Simulation summary

Formula & Space group & System & Theory & Remark & Surface energy σ [J m⁻²] \\
\hline
(100) ScZrS surface & P4/nmm & 5.4-Å-thick slab & r²SCAN & - & 1.37 \\
Pd2Ag7 & P-31m & (0001) surface, 13.9 Å film & EAM (force field) & - & 0.84 \\
(010) Ti2NbB4 surface & Immm & 8.1-Å-thick slab & LDA & doubtful: it includes the strain energy of another functional's geometry & 4.27 \\
RbLaSe2 & R-3m & (11-20) surface, 8.8 Å film & HSEsol & doubtful: it includes the strain energy of another functional's geometry & 0.57 \\
(001) Y2InN surface & Cmcm & 9.6-Å-thick slab & r2SCAN+D3(BJ) & - & 1.18 \\
(100) In2AlSb3 surface & Pmmn & 12.5-Å-thick slab & HSE06 & doubtful: it includes the strain energy of another functional's geometry & 0.40 \\
(10-11) Li4BaAs2 surface & R-3m & 11.4-Å-thick slab & HISS & doubtful: it includes the strain energy of another functional's geometry & 0.50 \\
(0001) Co2Sn3 surface & P63/mmc & 18.9-Å-thick slab & HISS & doubtful: it includes the strain energy of another functional's geometry & 0.98 \\
(110) Ti6C3N2 surface & C2/m & 13.0-Å-thick slab & r²SCAN & - & 2.92 \\
NbPtCu & P-6m2 & (11-20) surface, 8.6 Å film & MACE-MPA-0 (machine-learned potential) & - & 1.91 \\
(11-20) Zr2AlC surface & R-3m & 9.9-Å-thick slab & GGA-PBEsol & - & 2.30 \\
(101) BaYCo4P4 surface & P4/mmm & 3.5-Å-thick slab & r²SCAN & doubtful & 1.29 \\
(110) MgSc2Ir surface & P4/mmm & 8.8-Å-thick slab & r²SCAN & - & 1.17 \\
(11-20) Zr2TiVC4 surface & R3m & 7.9-Å-thick slab & GGA-PBEsol & - & 3.18 \\
(001) V3Ru surface & Cmcm & 6.3-Å-thick slab & GGA-PBEsol & - & 3.18 \\
hexagonal LaBr3 & P63/m & (0001) surface, 20.0 Å film & GGA-PBEsol & - & 0.33 \\
K2HSBr & P21/m & (010) surface, 9.6 Å film & MACE-MPA-0 (machine-learned potential) & - & 0.24 \\
(001) MgSnGe2O6 surface & C2/c & 10.7-Å-thick slab & r2SCAN+rVV10 & - & 0.87 \\
(110) M-type GdTaO4 surface & - & 4.8-Å-thick slab & r²SCAN & - & 1.19 \\
(110) Sc8C2N3 surface & C2/m & 16.6-Å-thick slab & mBEEF & doubtful: it includes the strain energy of another functional's geometry & 1.66 \\
(110) BaMg3La2 surface & P4/mmm & 11.3-Å-thick slab & GGA-PBEsol & - & 0.71 \\
(100) U2Co2Al surface & P4/mbm & 14.0-Å-thick slab & GAM & doubtful: it includes the strain energy of another functional's geometry & 1.86 \\
(100) Hg2ZnTe3 surface & I-4m2 & 4.5-Å-thick slab & HSE06 & - & 0.12 \\
CaZnP & C2/m & (001) surface, 6.3 Å film & HSE06 & - & 0.52 \\